Computed values

1. Ca8Ir (Fm-3m): PET-OMat-S (machine-learned potential) softest optical mode frequency at q = 0 (negative if unstable) 58.34 1/cm
2. ordered LuTe0.5S0.5 (R3m, #160): HSE softest optical mode frequency at q = 0 (negative if unstable) 100.1 1/cm
3. Ru4NiCu3Al8 (Amm2): PET-OMat-S (machine-learned potential) softest optical mode frequency at q = 0 (negative if unstable) 92.99 1/cm
4. Nb4TaC5 (I4/m): GGA-PBEsol softest optical mode frequency at q = 0 (negative if unstable) 154.1 1/cm
5. high quartz (silicon(IV) oxide): r²SCAN softest optical mode frequency at q = 0 (negative if unstable) -73.78 1/cm, average ε∞ 2.274, direction-averaged n(0) 1.508, signed birefringence (nε − nω) 0.006 [measured: refractive index 1.54 (high (β) quartz, at 589 nm, average over directions, high-temperature form), size of the birefringence 0.0066 (β-quartz, at 589 nm); SiO2 (amorphous): electronic permittivity 2.15 (high-frequency dielectric constant)]
6. AuCu4Ni2 (P-1): PET-OMat-S (machine-learned potential) softest optical mode frequency at q = 0 (negative if unstable) 111.0 1/cm
7. HgF (I4/mmm): optPBE-vdW softest optical mode frequency at q = 0 (negative if unstable) 40.91 1/cm
8. RhIrAl (Fmmm): SevenNet-0 (machine-learned potential) softest optical mode frequency at q = 0 (negative if unstable) -121.3 1/cm